| Formula | System | Method | Remark | Result |
|---|---|---|---|---|
| c-elemental silicon | substitutional Te neighboring substitutional Al (Te_Si–Al_Si), charge 0, spin 1/2, about C3v symmetry | PBEsol on HSE06 geometries | the cell is far too small for this state | total net spin on aluminum atoms 0.02 electrons; total net spin on silicon atoms 0.95 electrons; total net spin on tellurium atoms 0.03 electrons |
| O vacancy plus H close to the interface between amorphous Al2O3 and β-phase Ga2O3(-201) | 0.7 Å into the amorphous Al2O3 from interface 2 | r2SCAN | one site in one model; not checked against measurements | binding energy (positive if bound) relative to interstitial H 4.3 Å into the β-Ga2O3 (Fermi level at the CBM of β-Ga2O3) 1.83 eV |